Computed values

Compound	Theory	Remark	Diffusion activation energy along [001], including any defect formation [eV]	Diffusion activation energy along [1-30], including any defect formation [eV]	Activation energy difference relative to bulk diffusion, along the easiest direction [eV]	Effective boundary activation energy with segregation, Q$_{gb}$ + E$_{seg}$, minus the bulk activation energy (lowest-Q direction) [eV]
Sc grain-boundary diffusion in fcc Rh along the Σ5 (310)[001] symmetric tilt boundary	DFT-PBEsol	the same calculation in r2SCAN missed its lab check; may depend on the cell's width	2.25	2.53	-1.60	-2.48